Simulation summary

Q: What does r2SCAN+rVV10 with HSE06 band edges give for HfIr<sub>3</sub>(100)/InAs(100) (remark: this method failed a lab check: a barrier's change between two metals on one substrate)?
A: The Schottky barrier to the conduction band is 0.0187 eV and the Schottky barrier to the valence band is 0.272 eV.

Task: estimate the r2SCAN+rVV10 result for the TiN(001)/Sr-ended SrHfO<sub>3</sub>(101) interface (remark: this method failed a lab check: a work of adhesion's change between two substrates).
Answer: interface separation energy 1.03 J/m2, min(W<sub>sep</sub>, 2γ_metal) 1.03 J/m2 and contact angle 115 degrees

Task: estimate the PBEsol result for Ir<sub>3</sub>ZnGa<sub>2</sub> in P4/mmm.
Answer: compression modulus 246 GPa

Task: estimate the r²SCAN result for Co<sub>2</sub>BeSi in Fm-3m.
Answer: cell volume per atom 9.4 Å3/atom

Q: What does r2SCAN+rVV10 with HSE06 band edges give for a vertical MoSeS/PtTeS heterostructure of monolayers (remark: this method failed a lab check: barrier for holes)?
A: The ΔE<sub>v</sub> (PtTeS relative to MoSeS) is -0.133 eV.

Task: estimate the r2SCAN+rVV10 result for InAs(110) on a SrAs(10-10) substrate.
Answer: work of separation per unit area 0.961 J/m2, shortest interatomic distance across the interface 2.52 Å and interface dipole potential 1.83 eV

Task: estimate the r2SCAN+rVV10 with HSE06 band edges result for the CaF<sub>2</sub>(111)/NaCl(100) heterojunction.
Answer: ΔE<sub>v</sub> (CaF<sub>2</sub> relative to NaCl) -2.44 eV and ΔE<sub>c</sub> (CaF<sub>2</sub> relative to NaCl) 0.366 eV

Q: What does r2SCAN+rVV10 with HSE06 band edges give for the OsP<sub>2</sub>(101)/RuP<sub>2</sub>(101) heterojunction?
A: The ΔE<sub>v</sub> (OsP<sub>2</sub> relative to RuP<sub>2</sub>) is -0.0802 eV and the ΔE<sub>c</sub> (OsP<sub>2</sub> relative to RuP<sub>2</sub>) is 0.251 eV.

Q: What does r²SCAN give for Cl-doped Cu at 650 K?
A: The Gibbs free energy of grain boundary segregation is -1.07 eV, the segregation energy at the most favourable site is -1.34 eV and the solute relaxation volume is 8.57 Å^3.

Task: estimate the r²SCAN result for PdHf<sub>3</sub>O<sub>8</sub> in P2.
Answer: calculated energy band gap 1.44 eV

Q: What does r2SCAN with hybrid band edges give for an a-Al<sub>0.6</sub>Zr<sub>0.4</sub>O<sub>1.03</sub>N<sub>0.44</sub>/4H-SiC stack (remark: a learned potential made the glass; this method failed a lab check: barrier for electrons)?
A: The conduction band discontinuity (Al<sub>0.6</sub>Zr<sub>0.4</sub>O<sub>1.03</sub>N<sub>0.44</sub> relative to 4H-SiC) is 0.378 eV.

Q: What does HSE06 give for Be<sub>2</sub>HfF<sub>8</sub> in P4/nnc?
A: The calculated direct gap E<sub>g</sub>^dir is 9.10 eV.

Task: estimate the r2SCAN+rVV10 with HSE06 band edges result for the SrHfO<sub>3</sub>(001)/CuInSe<sub>2</sub>(110) heterojunction.
Answer: ΔE<sub>v</sub> (SrHfO<sub>3</sub> relative to CuInSe<sub>2</sub>) -2.68 eV and ΔE<sub>c</sub> (SrHfO<sub>3</sub> relative to CuInSe<sub>2</sub>) 2.32 eV

Task: estimate the r2SCAN+rVV10 result for BaF<sub>2</sub>(110) on a hexagonal MoTe<sub>2</sub>(0001) substrate.
Answer: work of separation per unit area 0.240 J/m2, shortest interatomic distance across the interface 3.45 Å and interface dipole potential -0.341 eV

Q: What does PBEsol give for Sc6Hg2N in Fm-3m?
A: The cell volume per atom is 19.0 Å3/atom.

Task: estimate the r2SCAN+rVV10 result for TaS<sub>2</sub>(0001) on a Mn<sub>2</sub>Au(001) substrate.
Answer: work of separation per unit area 2.08 J/m2, shortest interatomic distance across the interface 2.26 Å and ΔΦ (TaS<sub>2</sub> relative to Mn<sub>2</sub>Au) 2.12 eV

Q: What does HSE06+SOC give for the interface of In<sub>x</sub>Ga<sub>1−x</sub>As (x = 0.5625) with Al<sub>0.0625</sub>Ga<sub>0.9375</sub>As<sub>0.4375</sub>Sb<sub>0.5625</sub> on a (001) InP substrate?
A: The ΔE<sub>c</sub> (Al<sub>0.0625</sub>Ga<sub>0.9375</sub>As<sub>0.4375</sub>Sb<sub>0.5625</sub> relative to In<sub>0.5625</sub>Ga<sub>0.4375</sub>As) is 0.576 eV, the ΔE<sub>v</sub> (In<sub>0.5625</sub>Ga<sub>0.4375</sub>As relative to Al<sub>0.0625</sub>Ga<sub>0.9375</sub>As<sub>0.4375</sub>Sb<sub>0.5625</sub>) is -0.400 eV, the calculated E<sub>g</sub>(In<sub>0.5625</sub>Ga<sub>0.4375</sub>As) is 0.601 eV and the calculated E<sub>g</sub>(Al<sub>0.0625</sub>Ga<sub>0.9375</sub>As<sub>0.4375</sub>Sb<sub>0.5625</sub>) is 0.777 eV.

Task: estimate the r2SCAN+rVV10 with HSE06 band edges result for Zn(10-10)/CaS(100) (remark: this method failed a lab check: a barrier's change between two metals on one substrate).
Answer: Schottky barrier to the conduction band 0.878 eV and Schottky barrier to the valence band 2.52 eV

Q: What does r2SCAN+rVV10 give for Immm V3B4(001) on Pm-3m BaSnO3(110), fit 3 (remark: this method failed a lab check: work of separation)?
A: The work of separation per unit area is 3.07 J/m2.

Task: estimate the r2SCAN+rVV10 result for LiI(100) on a KMnF<sub>3</sub>(100) substrate.
Answer: work of separation per unit area 0.650 J/m2, shortest interatomic distance across the interface 1.93 Å and interface dipole potential 1.26 eV

Task: estimate the HSE06+SOC result for the interface of In<sub>x</sub>Al<sub>1−x</sub>As (x = 0.375) with GaAs<sub>1−x</sub>Sb<sub>x</sub> (x = 0.9375) on a (110) InP substrate.
Answer: ΔE<sub>c</sub> (GaAs<sub>0.0625</sub>Sb<sub>0.9375</sub> relative to In<sub>0.375</sub>Al<sub>0.625</sub>As) 0.0401 eV, ΔE<sub>v</sub> (In<sub>0.375</sub>Al<sub>0.625</sub>As relative to GaAs<sub>0.0625</sub>Sb<sub>0.9375</sub>) -1.17 eV, calculated E<sub>g</sub>(In<sub>0.375</sub>Al<sub>0.625</sub>As) 1.56 eV and calculated E<sub>g</sub>(GaAs<sub>0.0625</sub>Sb<sub>0.9375</sub>) 0.428 eV

Task: estimate the r2SCAN+rVV10 with HSE06 band edges result for Pnma BaCl2(001) on Pnma BaSi2O5(100).
Answer: ΔE<sub>v</sub> (BaCl<sub>2</sub> relative to BaSi<sub>2</sub>O<sub>5</sub>) 0.0860 eV and ΔE<sub>c</sub> (BaCl<sub>2</sub> relative to BaSi<sub>2</sub>O<sub>5</sub>) -0.344 eV

Q: What does r²SCAN give for Bi-doped Cu at 750 K?
A: The Gibbs free energy of grain boundary segregation is -1.03 eV, the segregation energy at the most favourable site is -1.52 eV and the solute relaxation volume is 16.3 Å^3.

Q: What does r2SCAN+rVV10 give for Li<sub>2</sub>S(110) on an AlInP<sub>2</sub>(112) [zincblende (110)] substrate?
A: The work of separation per unit area is 1.35 J/m2, the shortest interatomic distance across the interface is 2.37 Å and the interface dipole potential is -1.34 eV.